DFT results

fluorite-type In₂Au was studied in r²SCAN, where its bulk modulus equals 68 GPa. Pb₃C₂O₆F₂ (C2) was studied in r2SCAN+rVV10, where its volume equals 14 Å³ per atom. PbF3 (R-3) was studied in r²SCAN, where its shear modulus equals 7 GPa and its Young's modulus equals 16 GPa. ZnIr₂B₂ (I4/mmm) was studied in r²SCAN, where its net magnetic moment equals 0.0 μB per atom. Within r²SCAN, Cu₃AgCl₄ (C2/m) is found to have a volume of 22 Å³ per atom. MoLiCs₂Cl₆ (Imm2) (double counting: following, kelvin: 600) was studied in PBEsol+DMFT at 600 K, where its magnetic ions' share of the states at the poorer edge of that gap equals 76 %. Ni(NH3)2Cl2 (Cm) was studied in r2SCAN+rVV10, where its lead of parallel spins over the best other order equals -80.3 meV per magnetic atom. Within r²SCAN, lithium digermanate (Ccc2) is found to have a volume of 13 Å³ per atom. CoMn₃C (Pm3̄m) was studied in r²SCAN, where its density equals 6.58 g/cm³, its cohesive energy equals 4.38 eV/atom and its states at Fermi level equals 0.85 per eV per atom. niobium oxydibromide (C2) was studied in r2SCAN+rVV10, where its formation energy equals -1.8 eV per atom. Sn₅Pt₅Zr₂Th₃ (R3m) was studied in r²SCAN, where its volume equals 24 Å³ per atom. Within r²SCAN, cesium hexachlorotantalate(V) (F4̄3m) is found to have a formation energy of -1.8 eV per atom. As measured, CsTaCl6 (phase not stated) has a formation enthalpy of -1410 kJ/mol (single crystal, 298 K).